Computed values

AlNbO4 (Cmcm)
functional: BLYP
effective mass of electrons: 2.65 m₀

monoclinic Cd2HgSSe2 (Cm, #8)
functional: r²SCAN
effective mass of electrons: 0.06 m₀

trigonal Pt2S3Se3Sn (P3m1, #156)
functional: DFT-LDA
effective mass of electrons: 0.45 m₀

monoclinic MoO4Zn2 (C2/c, #15)
functional: r²SCAN
remark: doubtful
effective mass of electrons: 0.55 m₀

monoclinic Ba2Cs2STe2 (C2/m, #12), at the lattice parameters of Cs2Pb2STe2
functional: r²SCAN
remark: doubtful
effective mass of electrons: 1.24 m₀

tetragonal O6SeY2 (I-42m, #121)
functional: r²SCAN
effective mass of electrons: 0.73 m₀

triclinic C26H10F2N4S2 (P-1, #2), 3 GPa
functional: HLE17
remark: doubtful
effective mass of electrons: 1.09 m₀

orthorhombic Ba2Bi2O5 (Ima2, #46)
functional: DFT-LDA
effective mass of electrons: 0.75 m₀

chalcopyrite magnesium germanium phosphide, (001) in-plane biaxial strain of +3%
functional: PBEsol+D3
effective mass of electrons: 0.37 m₀

monoclinic tellurium (C2/c, #15)
functional: rev-vdW-DF2
remark: doubtful: the gap is so narrow that the bands may be inverted
effective mass of electrons: 0.34 m₀
expt.: Te (P3121): electron mass = 0.08 m_e

monoclinic C2N4O4S3 (C2/c, #15), 3 GPa
functional: HSE06+D3(BJ)
effective mass of electrons: 2.45 m₀

orthorhombic BiCu2ScSe4 (Amm2, #38)
functional: GGA-PBEsol
remark: doubtful: the gap is so narrow that the bands may be inverted
effective mass of electrons: 0.30 m₀

Rb2TeO2F4 (I4/m)
functional: SCAN
effective mass of electrons: 0.90 m₀

cubic HfPbS3 (Pm-3m, #221)
functional: r²SCAN
effective mass of electrons: 0.26 m₀

monoclinic BaCs2Ge2Te4 (C2/m, #12)
functional: r²SCAN
effective mass of electrons: 0.27 m₀

orthorhombic Br3ClCs2Ge (Immm, #71), (001) in-plane biaxial strain of -3%
functional: HSE
effective mass of electrons: 0.17 m₀